{"formula": "CoIn4Rh", "sg": "Pmmm", "case": "1/1 superlattice", "xc": "r²SCAN", "crystallographic density D_x [g cm⁻³]": 8.486, "avg. NN distance r_NN [Å]": 2.676, "lattice constant a [Å]": 2.964, "unit-cell parameter b [Å]": 4.537, "cell length c [Å]": 9.038, "average nearest-neighbor distance around Rh (CN = 10) [Å]": 2.781}
{"formula": "AuTa3", "sg": "P4/mmm", "xc": "GGA-PBEsol", "ΔE_f [eV/atom]": -0.06}
{"formula": "HfNbSe2Te2", "sg": "P3m1", "xc": "rVV10", "mean atomic volume [A^3/atom]": 26.8}
{"formula": "Ag4BaCaGe4", "sg": "P4/mmm", "case": "1/1 superlattice", "xc": "r²SCAN", "crystallographic density D_x [g cm⁻³]": 6.886, "avg. NN distance r_NN [Å]": 2.723, "lattice constant a [Å]": 4.484, "cell length c [Å]": 10.79, "average nearest-neighbor distance around Ba (CN = 16) [Å]": 3.493, "average nearest-neighbor distance around Ca (CN = 16) [Å]": 3.416}
{"formula": "hexagonal B2Nb", "xc": "HSEsol", "calculated electronic band gap [eV]": 0.00, "experiment": "band gap = 0 eV (AlB2 type, a metal, no gap)"}
{"formula": "Ba3STe2", "sg": "P-3m1", "xc": "PET-OMAD-S (machine-learned potential)", "K_0 [GPa]": 34}
{"formula": "Cu2HgS2SbSe2", "sg": "Fmm2", "case": "1/1 superlattice", "xc": "MN12-L", "calculated electronic band gap [eV]": 0.00}
{"formula": "LuScNAs", "sg": "P2/m", "case": "1 + 1 superlattice", "xc": "PET-OMat-S (machine-learned potential)", "ΔE_f [eV/atom]": -1.44}
{"formula": "AuCs2CuTe2", "sg": "C2/m", "xc": "GGA-PBEsol", "electron effective mass [m_0]": 0.29}
{"formula": "As2Ga3In3P4", "sg": "C222", "case": "2/2 superlattice", "xc": "MACE-MPA-0 (machine-learned potential)", "ΔE_f [eV/atom]": -0.30}
{"formula": "Ca6GeO2Sn", "sg": "P4/mmm", "case": "1/1 superlattice", "xc": "HSE12s", "calculated electronic band gap [eV]": 0.43}
{"formula": "Au2NiZn", "sg": "P4/mmm", "xc": "PET-OMat-S (machine-learned potential)", "c44 [GPa]": 61.27, "isotropic Poisson ratio (VRH)": 0.370, "longitudinal wave velocity of the polycrystalline aggregate [km/s]": 3.692, "S-wave velocity of the polycrystalline material [km/s]": 1.675, "θ_D from the mean sound velocity [K]": 227.6}
{"formula": "Al2Te3", "sg": "I4_1md", "xc": "HSE", "lattice constant a [Å]": 7.739, "cell length c [Å]": 11.98, "crystallographic density D_x [g cm⁻³]": 4.043, "avg. NN distance r_NN [Å]": 2.601, "average nearest-neighbor distance around Al (CN = 4) [Å]": 2.640, "experiment": "Al2Te3 (phase not stated): density = 4.54 g/cm³"}
{"formula": "Fe3NbPt3Ti", "sg": "Pmm2", "case": "1/1 superlattice", "xc": "GGA-PBEsol", "ΔE_f [eV/atom]": -0.51}
{"formula": "PbS2SeSn2", "sg": "Cmc2_1", "xc": "PET-MAD-S 1.6 (machine-learned potential)", "ΔE_f [eV/atom]": -0.52}
{"formula": "N4OSSi4", "sg": "Cm", "xc": "evGW0@r2SCAN", "calculated electronic band gap [eV]": 6.79}